{"formula": "Sc2LuAlO6", "sg": "R3", "xc": "LDA", "ρ_calc [g/cm^3]": 5.978, "mean NN distance [Å]": 1.965, "a-axis lattice constant [Å]": 5.219, "lattice parameter c [Å]": 13.70, "Lu-site bond length averaged over the 6 nearest neighbours [Å]": 2.222}
{"formula": "HfTiB2", "sg": "P21/m", "xc": "SCAN", "electronic DOS in a window of about ±0.2 eV centered on the Fermi energy [states/eV per atom]": 0.469}
{"formula": "GeO6Sb2", "sg": "R3, #146", "xc": "GGA-PBEsol", "volume per atom [A^3/atom]": 13.5}
{"formula": "S5Se3Zn8", "sg": "P3m1, #156", "xc": "PET-OMat-S (machine-learned potential)", "lowest Γ-point phonon frequency excluding acoustic modes (imaginary reported as negative) [cm^-1]": 28.98}
{"formula": "NbSe8Ta", "sg": "P422, #89", "xc": "PET-MAD-S 1.6 (machine-learned potential)", "C44 [GPa]": 26.78}
{"formula": "GST124 (GeSb2Te4)", "sg": "I-4m2, #119", "xc": "LDA", "heat of formation [eV atom⁻¹]": 0.00, "measured": "GeSb2Te4 (phase not stated): formation enthalpy = -92 kJ/mol"}
{"formula": "GeSc2Se2Te2", "case": "sheet", "xc": "r²SCAN", "remark": "doubtful", "WF [eV]": 5.20}
{"formula": "Ba2LiO4Sc", "sg": "P4/mmm, #123", "case": "+0.5% biaxial strain in the (001) plane", "xc": "MACE-MPA-0 (machine-learned potential)", "elastic strain energy [meV/atom]": 0.466, "mean in-plane stress (negative in compression) [GPa]": 0.836}